[LAK on r²SCAN geometries] amorphous InGaZnO4 of low density (4.75 g/cm³), In atom (bonded to 5 O at 2.12 to 2.31 Å), defect-free, quenched sample 4 (remark: such values missed their lab check, which had only other elements; a learned potential made the glass): indium-115 quadrupolar coupling C_Q = -170 MHz
[harmonic transition-state theory on rev-vdW-DF2] the reaction CHNH* → CH* + NH* on Si-terminated C49-TiSi2(021) (axes a < c < b) (remark: this method missed its lab check on barriers): log10 of the rate constant of the forward reaction in s⁻¹ at 200 °C = 7.0, log10 of the rate constant of the forward reaction in s⁻¹ at 300 °C = 8.0, log10 of the rate constant of the forward reaction in s⁻¹ at 400 °C = 8.8, 300 °C reverse rate constant per site at unit coverages, log10(k/s⁻¹) = -3.4
[r²SCAN] RuAl (space group Pm-3m), Pd on Ru's site, rich limits set by the pure elements or spontaneous vacancies, ignoring other compounds (remark: not checked against measurements): E_sol(Pd), Ru-rich, μ_Pd = E_bulk(Pd) = -0.97 eV, E_sol(Pd), Al-rich, μ_Pd = E_bulk(Pd) = -2.39 eV
[HSE06-D3(BJ)//r²SCAN+rVV10] GaF3(01-12) with one added GaF3 unit, reaction GaCl* + 2 F* → GaF2Cl(g) at the added Ga atom (originally bonded to 6 F), 2.01 nm² supercell (remark: not checked against measurements): energy to desorb the etch product = 2.43 eV
[a collision-limit estimate on r²SCAN-D4//PBE0-D3(BJ)] the gas-phase reaction CHCl3 → CHCl2 + Cl (remark: not checked against measurements): log10 of the upper limit to the high-pressure-limit rate constant (s⁻¹) at 200 °C = -14.7, log10 of the upper limit to the high-pressure-limit rate constant (s⁻¹) at 300 °C = -9.1, log10 of the upper limit to the high-pressure-limit rate constant (s⁻¹) at 400 °C = -5.1
[r²SCAN molecular dynamics] Si(100)-(2×1), with one Cl on each dimer atom, one impact of a neutral 15 eV Ar atom, incident along the normal, aimed at a point 0.1 Å from the highest Si atom, on a line that passes 0.75 Å from Cl 1.9 Å above the top and 0.10 Å from Si at the top, slab at 0 K, depths below the host's highest atom, negative above it (remark: one trajectory, not a mean): projectile depth after 58 fs = -2.76 Å, projectile depth after 99.9 fs = -2.63 Å, projectile depth after 183.9 fs = -2.87 Å, projectile depth after 267.9 fs = -3.41 Å, projectile depth after 351.9 fs = -4.14 Å, projectile depth after 435.9 fs = -4.86 Å
[r²SCAN+rVV10 with HSE06 band edges] h-boron nitride (space group P6_3/mmc, no. 194), substitutional Bi impurity at the B site (Bi_{B}) (remark: a further charge may be stable): most positive stable charge state = 1 e, lowest stable net charge = -2 e
[transition-state theory on rev-vdW-DF2//r²SCAN+rVV10 (no better than guessing on published processes)] bare Ru(0001) versus amorphous SiO2 with 4.1 F per nm², initial uptake of tricarbonyl(trimethylenemethane)ruthenium after the inhibitor aniline (100 Pa; a full layer wherever it stays), partial pressure of the precursor: 10 Pa (remark: this method missed its lab check on sticking probabilities; first steps on ideal surfaces, not a film's selectivity; one patch of a glass that a learned potential made; the slab has a lower form; this approach missed its lab check on selectivity; uptake on Ru(0001) may be too high; uptake on fluorinated SiO2 may be too low): log10 of the uptake rate on Ru(0001) over that on fluorinated SiO2 (150 °C) = 22.4, log10 of the uptake rate on Ru(0001) over that on fluorinated SiO2 (250 °C) = 18.8, log10 of the uptake rate on Ru(0001) over that on fluorinated SiO2 (350 °C) = 16.3
[r²SCAN+rVV10] tetragonal (P42/nmc) ZrO2:Ca with Ca at a cation-site fraction of 3.12% and compensating V_O at an O-site fraction of 1.56%, polar-phase (111) in-plane lattice, ε_∥ = -1%, this phase in its lowest-energy epitaxial orientation, single quasirandom Zr31CaO63 supercell: average transverse effective charge Z*_T of Ca = 2.54 e, average transverse effective charge Z*_T of Zr = 5.42 e, average transverse effective charge Z*_T of O = -2.71 e
[transition-state theory on r²SCAN+rVV10] W (110), bare, reaction FC6H4NH2 → C6H5FN* + H* (by N-H scission), 10 Pa gas pressure, 1.13 nm² cell (remark: this method missed its lab check on sticking probabilities): activation energy of the reaction from the adsorbed state, from the local Arrhenius slope at 250 °C = 0.74 eV, log₁₀ of the Arrhenius prefactor for the surface reaction starting from the adsorbed state, in s⁻¹, at 250 °C = 13.5, log10 of the first-order rate constant for reaction of the adsorbed species, in s⁻¹, at 250 °C = 6.3, base-10 logarithm of the reverse rate coefficient in s⁻¹ at 250 °C = 2.4, log10 of the reaction probability at 250 °C = 0.0
[r²SCAN+rVV10] wurtzite AlN with Mg on 4.17% of the cation sites and Sn on 4.17% of the cation sites, stress-free, one quasi-random Al44Mg2Sn2N48 cell: static dielectric tensor component ε_11 = ε_22 at constant strain (3 ∥ c) = 7.94, static dielectric tensor component ε_33 at fixed strain = 9.41
[rev-vdW-DF2 on r²SCAN+rVV10 geometries] a-Zr2Al2O7, reaction Zr-O + H2O → Zr-OH + H-O of one molecule with one Zr-O bond, scission of a representative 2.06 Å bond, with 8 O around the attacked zirconium and 3 Zr around the leaving oxygen, whose other bonds lie 111° and 121° from it (remark: barely checked against measurements; a learned potential made the glass; other bonds change too; probably about 0.2 eV too low, to judge by coupled cluster on molecules; the search is unsure in glasses with a metal; the highest of 2 saddles; includes the molecule's move from another atom, where it may react more easily; the attacked bond doesn't fully break; a higher saddle may lie on the way): E_a (from the molecule's lowest state next to the bond) = 1.20 eV
[HSE] beta-Si3N4 (space group P63/m), B on Si's site next to C on Si's site, charge 0, spin 1/2, about C1 symmetry, nucleus: N with 2 Si at 1.72 Å, with the most spin: isotropic ¹⁴N hfcc = 24.3 MHz, ¹⁴N anisotropic hyperfine constant b (A∥ = a + 2b) = 37.3 MHz, ¹⁴N nuclear quadrupole coupling constant = 5.16 MHz, EFG asymmetry parameter η = 0.65, atomic spin population (Voronoi partitioning) = 0.782 electrons, s-orbital spin population in the atom's PAW sphere = 0.018 electrons
[ωB97M-V//ωB97X-D3(BJ)] gaseous SbH(NHMe), name: hydrido(methylamido)antimony (remark: not checked against measurements): adiabatic ionization potential = 6.97 eV
[HSE06 on r²SCAN geometries] β-Ga2O3 (space group C2/m) doped with 1.6×10²¹ cm⁻³ Nb (4.17% substitution on the Ga sublattice), periodic supercell, dopant charge state q = 0, site next to 6 O, undoped r2SCAN cell parameters, site point group m, SOC not included (remark: this method missed its lab check; dopant states pin the Fermi level, so the carrier count is an estimate): m*_opt along a (rigid-band model of the undoped host at the same electron density) = 0.297 m_e, b-axis optical effective mass of the pure host with the Fermi level rigidly shifted to give the same electron density = 0.296 m_e, optical mass m*_opt normal to the ab plane (undoped host, rigid bands, same electron concentration) = 0.285 m_e
[HSE06+rVV10 on r²SCAN+rVV10 geometries] single Pt atom on suspended pristine single-layer h-BN, 6% biaxial tension applied (remark: not checked against measurements): barrier to cross the sheet from its landing position = 3.53 eV
[RPBE//r²SCAN+rVV10] H-covered AlN(0001) surface with (2×2) periodicity and N adatoms, reaction SiH4(g) + H* → SiH3* + H2(g) (exchange with a surface group; the molecule's H atom bonds to the surface group's H atom, and the rest of the molecule stays on the surface) at a surface N adatom, 1.00 nm² supercell (remark: not checked against measurements; other bonds change too; the product isn't quite the equation's): energy of reaction between isolated reactants and isolated products = 2.51 eV, energy needed to release the adsorbed product into the gas phase = 0.01 eV
[HSE] Re_Mo+V_Se defect complex in free-standing 2H-MoSe2 single layer: most stable charge state for E_F at midgap = 0.00 e, maximum stable charge state = 1 e, lower end of the range of stable charges = -1 e
[HSE06 ΔSCF on r²SCAN geometries] amorphous In-Zn oxide (In:Zn = 1:5), random atom, defect-free (remark: not checked against measurements; a learned potential made the glass): avg. ΔBE(In 3d) (4 sites, vs. mean In BE of the defect-free film) = -0.29 eV, In 3d core-level shift (CLS) from the mean In 3d BE of the defect-free film, minimum across 4 sites = -0.58 eV, XPS binding-energy shift of In 3d from the indium average in the defect-free film (highest value among 4 sites) = -0.13 eV, 1-standard-deviation spread of the In 3d XPS chemical shift over 4 sites = 0.21 eV, avg. ΔBE(O 1s) (16 sites, vs. mean O BE of the defect-free film) = 0.02 eV, O 1s core-level shift (CLS) from the mean O 1s BE of the defect-free film, minimum across 16 sites = -0.58 eV
[r²SCAN+rVV10//rev-vdW-DF2] cyclo[CH(O)CHCHCHCH](ads) on Ru(10-15) (remark: the same calculation in rev-vdW-DF2 missed its lab check): energy of formation from H2O(g), CH4(g) and H2(g) = 4.52 eV
[rev-vdW-DF2] a 3-layer stack of InSe in AbbA BccB AbbA stacking, sites lettered from the bottom, anions in capitals, doped by two symmetric gates, carriers at 300 K, atoms held fixed (remark: not checked against measurements): carrier density in layer 1 from the bottom normalized to the total of 3×10¹³ holes/cm² = 0.29, carrier density in layer 2 from the bottom normalized to the total of 3×10¹³ holes/cm² = 0.43, carrier density in layer 3 from the bottom normalized to the total of 3×10¹³ holes/cm² = 0.29, carrier density in layer 1 from the bottom normalized to the total of 1×10¹³ holes/cm² = 0.27, carrier density in layer 2 from the bottom normalized to the total of 1×10¹³ holes/cm² = 0.46, carrier density in layer 3 from the bottom normalized to the total of 1×10¹³ holes/cm² = 0.27
[r²SCAN+rVV10] (110) facet of MgF2, reaction Mg* + 2 F* + HCl(g) → Mg vacancy + MgFCl(g) + HF(g) at a top Mg atom (originally bonded to 5 F), 1.58 nm² supercell (remark: this method missed its lab check on which materials etch): energy change of the overall reaction per etched atom = 6.00 eV
[LC-ωPBE-D3(BJ)/SMD//B3LYP-D4 with no outer waters] aqueous conversion of [Zn(C6H4O2)(H2O)4] (octahedral, singlet, ligand bound by 2 phenolic O) to [Zn(C6H5O2)(OH)(H2O)2] (trigonal bipyramidal, singlet, ligand bound by 1 phenolic O and 1 phenolic OH, protonated at coordinated phenolic O), balanced by liquid water; ligand, in any protonation state: catecholate (remark: not checked against measurements): change in standard Gibbs free energy at 25 °C = -3.4 kJ/mol
[r²SCAN] F at the coincidence interface of Cu(111) with β-Si3N4(0001), one solute atom per 0.50 nm², matched at 9:1 surface cells, rotated by 0°, Si3N4 strained by -0.3% and -0.3% (remark: not checked against measurements; an idealized interface, with no sites tried inside the Si3N4; the conductor would break within itself first; the fracture surfaces are metastable): ΔE_seg (free surface) for a solute moving from a bulk Cu substitutional site onto the Cu fracture surface, negative if bound = -2.90 eV